Calculated properties

| Compound | Symmetry | System | Method | Remark | Result |
|---|---|---|---|---|---|
| HCOOH* → HCOO* + H* on acac-precovered Ir(111) (3.1 acac/nm²) | - | 1.61 nm² cell, acac: acetylacetonate | RPBE//rev-vdW-DF2 | the layer has a lower arrangement that the search missed; counts from the reactant's rearranged layer; the top may be too high, as its layer is in a higher form than the reactant's; the search may have missed a lower arrangement of the layer; any barrier to entering the layer is left out | apparent activation energy relative to the gas-phase reactant 1.71 eV |
| Al3Pt2 | P-3m1 | unsupported nanowire of diameter 0.98 nm with its axis along [2-1-10], made, 20 atoms per unit cell, composition Al12Pt8 | DFT-r2SCAN | this method missed its lab check on elements' work functions; partly reconstructed from the ideal cut | WF 4.36 eV |
| cyclo[C(CHCH2)CHCHCHCH] adsorbed on Rh(100) | - | - | r²SCAN+rVV10//rev-vdW-DF2 | the same calculation in rev-vdW-DF2 missed its lab check | formation energy relative to CH4(g) and H2(g) 5.00 eV |
| free-standing 6-cation-layer film of hexagonal P-3m1 La2O3 with (0001) faces | - | Miller indices for a 3.9 × 3.9 × 6.1 Å cell, 2×2 supercell, unpassivated, 1 Al_La per 53 Å² cell, dopants in the central layers | PBEsol on r²SCAN+rVV10 geometries | not checked against measurements | solution energy (taking up corundum and giving off hexagonal La2O3) 1.400 eV per Al; absolute change in vacuum-level offset upon doping 0.49 eV |
| the gas-phase ion-pair formation e⁻ + PdCl2(cod) → PdCl2⁻ + cod⁺ + e⁻ | - | cod: 1,5-cyclooctadiene | ωB97M-V//ωB97X-D3(BJ) | not checked against measurements | thermochemical threshold at 0 K 6.96 eV |
| clean Si(100)-p(2×2) asymmetric-dimer surface after addition of 13.5 F/nm² | - | one impact of a neutral 25 eV Kr atom, along the normal, aimed 0.1 Å from the highest Si atom, closest distance of the line 1.30 Å to F 0.8 Å above the top and 1.50 Å to F 0.6 Å above the top, with the slab at 0 K, depths taken from the host's highest atom, positive beneath, negative above | r²SCAN molecular dynamics | one trajectory, not a mean | kinetic energy of the projectile at t = 1.3 fs 25.03 eV; kinetic energy of the projectile at t = 9.8 fs 24.84 eV; kinetic energy of the projectile at t = 18.5 fs 23.15 eV; kinetic energy of the projectile at t = 27.9 fs 16.16 eV; kinetic energy of the projectile at t = 34.7 fs 7.94 eV; kinetic energy of the projectile at t = 46 fs 1.53 eV |
| gallium arsenide | - | Cu–As complex (Cu(Ga)–As(Ga)), lowest-energy structure taken separately for each charge | DFT-HSE06 | - | relaxation volume ΔV_rel of the +1 charge state, Fermi energy at the valence band edge -0.9 Å^3; Ω_rel for q = +1 with EF at the conduction-band minimum 17.8 Å^3; minimum dE_f/dε over defect orientations for biaxial tensile strain in the (001) plane, q = +1, EF at the VBM -11 meV/%; largest (most positive) strain derivative of the formation energy among defect orientations, (001) biaxial tension, charge state +1, Fermi level at the valence band maximum 37 meV/%; rate of change of the formation energy with uniaxial-stress tensile strain along [110], q = +1, Fermi energy at the valence band edge, lowest value over orientations -16 meV/%; max. dE_f/dε over orientations (uniaxial stress ∥ [110], tensile ε > 0, q = +1, EF = E_VBM) 52 meV/% |
| interstitial H in amorphous In-Ti oxide (In:Ti = 5:1) | - | 155-atom sample no. 1 | DFT-HSE06 | a learned potential made the glass; not checked against measurements; the RPA puts such levels lower in energy | energy below the CB edge at which the formation energies of the most stable +1 site and the most stable -1 site cross (hydride only for charge -1) -0.90 eV; +1/-1 transition level depth below the conduction band edge, from the global-minimum site of each charge state -0.45 eV |
| m-hafnium oxide | - | N–In complex (N(O)–In(Hf)), charge +1, spin 1/2, on the O site with 3 Hf at a mean 2.08 Å, about C1 symmetry, nucleus: Hf with 7 O at 2.03 to 2.24 Å, 3.08 Å from the atom with the most spin | DD-PBE0 on HSE06 geometries | - | Voronoi atomic spin population ρ 0.010 electrons |
| amorphous In2O3 | - | O atom (neighbours In at 2.04 Å (which has 5 O), In at 2.06 Å (6 O), In at 2.07 Å (5 O); 2.57 Å from the defect) at an O vacancy holding one H (charge +1; as H on metal; the missing O was bonded to 4 In; nearest metals In at 2.1 Å, In at 2.1 Å, In at 2.4 Å, In at 2.5 Å and In at 3.5 Å) | r²SCAN ΔSCF | not checked against measurements; a learned potential made the glass; without the cell's charged background, about 0.2 eV higher per unit of positive charge | ΔBE(O 1s) relative to the O mean in the defect-free film 0.04 eV |
| SiO2(101) (α-cristobalite, single SiOH: 4.9 nm⁻²) | - | O atom (in CH5O3Si; bonded to O and Si) of the adsorbed product of the step O-SiH2Me* + O3 → O-SiHMe(OOOH)* (earlier: SiH3Me binds at O-H and loses H as H2), surface concentration Γ = 0.61 nm⁻² | HSE06 ΔSCF on r²SCAN+rVV10 geometries | its lab check passed, but had no case like this; the product may have lower forms | binding energy Eb of the oxygen 1s level with respect to the vacuum level of the surface without adsorbates (calibrated to one measured line) 538.71 eV; binding energy offset of the oxygen 1s photoemission peak from the substrate's own peak 0.76 eV |
| aqueous cleavage of the Si-Ge bond of Si(OH)-Ge at a corner of a ten-atom cage cut from silicon and capped with H, as on a (111) face, with Si elsewhere (a cluster model of SiGe) by F⁻ | - | associative pathway, 3 additional explicit waters, etchant concentration 1 mol/L | r²SCAN-D4/SMD//B3LYP-D4 | this method missed its lab check | free energy of the pre-reaction complex with respect to the isolated reactants at 25 °C 14.0 kJ/mol; ΔG‡(TS1) vs. separated reactants (Si–F formation, 25 °C) 38.2 kJ/mol; relative Gibbs energy of intermediate 1 (adduct, 25 °C, separated reactants = 0) 22.0 kJ/mol; ΔG of the second intermediate vs. separated reactants (bond broken, new group bound to the center, 25 °C) 22.1 kJ/mol; Gibbs energy ΔG of transition state 3 (hydrogen transfer step) with respect to infinitely separated reactants at 25 °C 41.0 kJ/mol; relative Gibbs energy of the post-reaction complex (25 °C, separated reactants as zero) -24.2 kJ/mol |
| Pt(CH3)3Cp adsorbed on Si-terminated PtSi(011) (axes b < a < c) precovered with 5.7 Cl per nm² | - | in-plane cell area 1.58 nm² | rev-vdW-DF2 | - | Bader net charge Q_ads 0.10 e; adsorption-induced work function change -0.30 eV; highest-frequency harmonic mode of the adsorbate 3161 cm^-1 |
| Al2O3 on cation-terminated In0.5Ga0.5As(001) | - | Ga atom (bonded to 1 O at 1.83 Å and 2 As at 2.45 to 2.47 Å; 3.2 Å from the defect's centre; 0.6 Å into the In0.5Ga0.5As from the interface) at an O vacancy (charge 0; 0.8 Å into the amorphous Al2O3 from the interface) in a stack | HSE06 ΔSCF | atoms' shifts narrowly missed their lab check; one small model of the interface; the alloy is an ordered stand-in; atoms move off their sites | Ga 2p binding energy shift referenced to the average in the interior of defect-free In0.5Ga0.5As 0.84 eV |
| a bilayer of PtSSe (Se-Pt-S from the bottom) on PtSe2 in AbC AbC stacking | - | sites lettered from the bottom, anions in capitals, strained to a common lattice | DFT (LDA) | not checked against measurements | interlayer distance between facing atomic planes 2.409 Å; dipole potential step (upper vacuum relative to lower vacuum) -641.9 mV; rigid-layer shear (C) mode frequency 32.6 cm^-1; LB mode frequency (rigid-layer approximation) 32.1 cm^-1 |
| 3C-SiC | F-43m | Au on C's site, charge +1, no free-carrier scattering, 1e20 defects/cm³ | HSE06 (partly with r²SCAN force constants) + T-matrix and Boltzmann transport | the same calculation in r2SCAN missed its lab check on dopants that give free carriers; the defect's scattering is probably a little low; rough, as its electronic state depends on the k-points; the force constants are rough | kL (T = 300 K, boundary scattering length 20 nm) 28.7 W/m-K; kL (T = 300 K, boundary scattering length 100 nm) 59.2 W/m-K; kL (T = 300 K, boundary scattering length 1000 nm) 88.4 W/m-K |
| a-In–Ga–Zn–O with cation ratio In:Ga:Zn = 1:4:1 | - | Ga atom (bonded to 4 O; 3.00 Å from the defect) at an O vacancy (charge 0; the missing O was bonded to 2 Ga and 1 Zn; nearest metals Ga at 1.5 Å, Ga at 1.6 Å, Zn at 2.7 Å, Ga at 3.0 Å and Ga at 3.5 Å) | DFT-r2SCAN | such values missed their lab check; a learned potential made the glass | ⁷¹Ga NMR quadrupolar coupling parameter C_Q -12.6 MHz; electric field gradient asymmetry parameter 0.43 |
| a-In–Ga–Zn–O with cation ratio In:Ga:Zn = 2:1:3 | - | Zn atom (bonded to 4 O; to 5 O without the defect; 3.98 Å from the defect) at an O vacancy holding two H (charge 0; as two H on metals; the missing O was bonded to 1 Ga and 3 Zn; nearest metals Zn at 1.9 Å, Zn at 2.0 Å, Zn at 2.5 Å, Ga at 3.2 Å and Zn at 3.3 Å) | LAK on r²SCAN geometries | such values missed their lab check; a learned potential made the glass | ⁶⁷Zn C_Q -19.2 MHz |
| reaction Al(CH3CH(CH2)CH3)(EtCp)* → Al(EtCp)* + CH3CH(CH2)CH3* on Al-terminated RuAl(100) | - | - | r²SCAN+rVV10//rev-vdW-DF2 | this method puts whole depositions too far uphill | ΔE of reaction with adsorbates at infinite separation 0.47 eV |
| copper dialuminide | I4/mcm | randomly distributed substitutional Rh on Cu sites, 11.9 defects per 100 lattice sites, i.e. 36% of the Cu sublattice | r²SCAN on PBEsol geometries | - | approximate percentage of the projected density of states at EF on Cu atoms 29 %; approximate percentage of the projected density of states at EF on Al atoms 38 %; approximate percentage of the projected density of states at EF on Rh atoms 33 % |
| reactant complex of the gas-phase ligand exchange NbCp(CO)4 + AlCl3 → NbCl(CO)4 + AlCpCl2 | - | multiplicity: singlet | PBE0-D3(BJ)//ωB97X-D3(BJ) | not checked against measurements | enthalpy change from the free reactants at 298 K -72.9 kJ/mol |
| gaseous YCl3 | - | name: yttrium trichloride | G0W0@ωB97X-D3(BJ)//ωB97X-D3(BJ) | not checked against measurements | binding energy of occupied level 1, counted from the highest, with levels of like energy grouped 11.7 eV; binding energy of occupied level 2, counted from the highest, with levels of like energy grouped 12.0 eV; binding energy of occupied level 3, counted from the highest, with levels of like energy grouped 12.6 eV; binding energy of occupied level 4, counted from the highest, with levels of like energy grouped 13.1 eV; binding energy of occupied level 5, counted from the highest, with levels of like energy grouped 24.1 eV; binding energy of occupied level 6, counted from the highest, with levels of like energy grouped 24.3 eV |
| pair of neutral P and Fe atoms in vacuum | - | collision: head-on, energy: CM frame, electronic state: lowest found | scalar-relativistic CCSD(T) | not checked against measurements | closest-approach distance at 1 eV 1.635 Å; closest-approach distance at 3 eV 1.534 Å; closest-approach distance at 30 eV 1.136 Å; closest-approach distance at 100 eV 0.887 Å; closest-approach distance at 300 eV 0.682 Å; closest-approach distance at 1000 eV 0.4601 Å |
| a Si dangling bond (backed by three C) near the interface of nitrided SiO2 on the polar faces of 4H-SiC | - | 0.7 Å into the 4H-SiC from interface 1, the Si face, (0001), of 4H-SiC against nitrided SiO2, total charge 0, reaction: Si• + NH3 → Si-NH2 + H | LC-ωPBE + transition-state theory with a kT/h prefactor | one path at one site in one model; the bonds that change differ from those named; not checked against measurements | log10 kr (s⁻¹, ZPE-corrected, T = 125 °C) 5.9; log10 kr (s⁻¹, ZPE-corrected, T = 400 °C) 9.0 |